Q: What does optB88-vdW//rev-vdW-DF2 give for TiCp2 adsorbed on Si-terminated TiSi(210) (axes b < c < a) (remark: the same calculation in rev-vdW-DF2 missed its lab check; the surface itself rearranges)?
A: The E_form (ref. Ti(s), CH4(g), H2(g)) is 8.95 eV.

Task: estimate the r2SCAN+rVV10 + transition-state theory with a kT/h prefactor result for three-coordinated Si defect (2 × Si, 1 × O neighbors) near the interface of Si(001) with HfO2 (0.6 Å into the Si from interface 2, the lower (001) face of Si against HfO2, total charge 0, reaction: Si• + H2O → Si-OH + H) (remark: one path at one site in one model; the released atom ends up bonded, not free; more than one step, with one saddle converged; not checked against measurements).
Answer: log10(k_reverse [s⁻¹]) at 125 °C, incl. ZPE -2.6 and log10(k_reverse [s⁻¹]) at 400 °C, incl. ZPE 3.9

Q: What does r2SCAN-D4//rev-vdW-DF2 give for the sublimation Zr2(C8H20N2Si)4(s) → Zr2(C8H20N2Si)4(g) (C8H20N2Si has SMILES CC(C)[N-][Si](C)(C)[N-]C(C)C) (4 formula units per primitive cell of the P21/c molecular crystal) (remark: the same calculation in rev-vdW-DF2 missed its lab check on differences between like compounds)?
A: The magnitude of the static lattice energy (vibrations neglected) is 160.2 kJ mol⁻¹, the sublimation enthalpy at 298 K from the static energy with a −2RT correction is 155.3 kJ mol⁻¹ and the D4 dispersion contribution to the static sublimation energy is 128.9 kJ mol⁻¹.

Task: estimate the r2SCAN on HSE06 geometries result for Mn on Si's site in zinc-blende SiGe (F-43m) (an ordered alloy, charge 0, spin 3/2, about C3v symmetry, nucleus: Si with 4 Ge at 2.37 to 2.40 Å, 4.01 Å from the atom with the most spin, mean of 3 alike) (remark: may be spin-contaminated; sensitive to the k-mesh).
Answer: spin density integrated over the atom's Voronoi cell 0.012 electrons

Task: estimate the LAK on r2SCAN geometries result for an O atom (bonded to 2 In and 1 Ga at 1.85 to 2.22 Å) in amorphous indium gallium oxide with an atomic In:Ga ratio of 3:1 (non-defective cell, melt-quench realization 5) (remark: such values missed their lab check; a learned potential made the glass).
Answer: ¹⁷O quadrupole coupling C_Q (eQV_zz/h) 5.20 MHz

Q: What does LAK on r2SCAN geometries give for a Ga atom (bonded to 5 O at 1.87 to 2.00 Å) in amorphous oxide with a metal composition of In:Ga:Zn = 1:4:1 (non-defective cell, melt-quench realization 6) (remark: such values missed their lab check; a learned potential made the glass)?
A: The ⁷¹Ga quadrupole coupling constant (C_Q) is 8.9 MHz.

Q: What does r2SCAN+rVV10 give for a metal-ferroelectric-metal stack of (111)-oriented Pca2_1 Hf0.5Zr0.5O2 and Ir(111) electrodes at zero bias (6 cation planes thick, ordered alloy, fcc Ir strained to fit the film, abrupt single-domain model, polarization counted from cubic fluorite, with 1 O removed for each outermost cation at its top interface, polarized away from the top interface, at the interface that the polarization points away from) (remark: not checked against measurements)?
A: The areal density of Zr(film)–Ir(electrode) contacts is 17.7 per nm², the shortest Zr(film)–Ir(electrode) distance is 2.62 Å and the average Zr(film)–Ir(electrode) contact distance is 3.05 Å.

Task: estimate the DFT (r2SCAN) result for migration of the Hf_In–Vac_In pair in InP (path: the lowest for long-range travel, charge -2) (remark: this method missed its lab check).
Answer: diffusion barrier at -1.5% volume change under isotropic (hydrostatic) strain 1.613 eV, diffusion barrier at +1.5% volume change under isotropic (hydrostatic) strain 1.594 eV, minimum hopping barrier among orientations at ε_biaxial = -2% in the (001) plane 1.480 eV, minimum hopping barrier among orientations at ε_biaxial = +2% in the (001) plane 1.457 eV, lowest migration barrier over all orientations with uniaxial stress along [110] giving -1% strain 1.554 eV and lowest migration barrier over all orientations with uniaxial stress along [110] giving +1% strain 1.573 eV

Task: estimate the r2SCAN+rVV10 result for one Ar atom in amorphous GeSe (at one cell's bottleneck, in a ring of 7 Ge and 6 Se atoms, centred 2.15 Å from the nearest atom of the undisturbed glass, closest contact Ar to Ge 2.80 Å) (remark: a learned potential made the glass; bonds of the glass change).
Answer: distance covered in the barrier-crossing hop 4.3 Å, largest net host-atom displacement for the hop across the barrier 1.0 Å, barrier height of that single hop above the higher of its two minima, at coarser numerical settings 1.15 eV and single-hop migration barrier from the deeper site (coarser settings) 1.16 eV

Q: What does binary-encounter-Bethe (BEB) theory on G0W0 levels//ωB97X-D3(BJ) give for gaseous Mg(NH2)(OtBu) (name: amido(tert-butoxo)magnesium) (remark: not checked against measurements)?
A: The total EI cross section (10 eV) is 0.257 Å², the total EI cross section (12 eV) is 1.01 Å², the total EI cross section (15 eV) is 3.09 Å², the total EI cross section (20 eV) is 7.55 Å², the total EI cross section (30 eV) is 13.7 Å² and the total EI cross section (50 eV) is 18.6 Å².

Q: What does HSE06 on r2SCAN+rVV10 geometries give for a CuInP2S6-type monolayer of CuBiP2S6 (relaxed from a polar start, dipole pointing up) (remark: not checked against measurements)?
A: The valence-band maximum (VBM) aligned to the vacuum above the slab (at a fraction 0.47 of the Γ→M line) is -6.474 eV and the CBM energy at the K point referenced to the top-surface vacuum level is -3.544 eV.

Task: estimate the rev-vdW-DF2 result for Ni(acac)2 adsorbed on Al-terminated NiAl(100) (acac: acetylacetonate) (remark: this method missed its lab check).
Answer: energy of adsorption (negative = exothermic) -6.69 eV and ΔE_form (ref. Ni(s), CH4(g), H2O(g), H2(g)) 4.46 eV

Q: What does DD-PBE0 on HSE06 geometries give for the Sn–H complex (Sn_Ge–H_i) in Ge (at the measured lattice, charge 0, spin 1/2, about C3v symmetry, nucleus: Ge with 4 Ge at 2.45 Å, 6.26 Å from the atom with the most spin, mean of 3 alike) (remark: this charge is never the stable one; sensitive to the k-mesh; the isotropic part lacks core polarization)?
A: The ⁷³Ge isotropic HF parameter a is -5.35 MHz and the ⁷³Ge anisotropic hf coupling A_aniso (A∥ = A_iso + 2A_aniso) is -0.66 MHz.

Q: What does HSE06-D3(BJ)//r2SCAN+rVV10 give for the reaction O-H* + SiCl4 + MeNH2 → O-SiCl3* + MeNH2·HCl (first ligand exchange) on (101) face of α-cristobalite (SiO2) bearing 4.9 single silanols (≡Si–OH) per square nanometre (slab area 1.63 nm² per cell) (remark: not checked against measurements)?
A: The E_coads of both molecules prior to reaction, negative for binding is -1.39 eV, the energy of the separated products relative to the separated reactants is -1.00 eV, the reaction energy from separated reactants to separated products at the most favorable site found is -1.18 eV, the reaction energy from isolated reactants to adsorbed products (before desorption) is -2.57 eV and the ΔE for desorption of the volatile product is 1.57 eV.

Q: What does r2SCAN+rVV10 give for the etch step *GaF2 + HF(g) → *GaF2-F + H (on 1 N) (HF splitting its H-F bond) on F-covered GaN(0001) having three F atoms for each four uppermost Ga (1.05 nm^2 surface supercell) (remark: other bonds change too; the polar slab has an unscreened field; the product isn't quite the equation's)?
A: The reaction ZPE change, ΔZPE_rxn (product minus separated reactants) is 0.13 eV.

Task: estimate the binary-encounter-Bethe (BEB) theory on Hartree-Fock orbitals with an ωB97M-V threshold result for gaseous CrOBr (name: bromooxochromium) (remark: not checked against measurements; its ionization threshold is unsure).
Answer: total EI cross section (10 eV) 0.0290 Å² and total EI cross section (12 eV) 0.419 Å²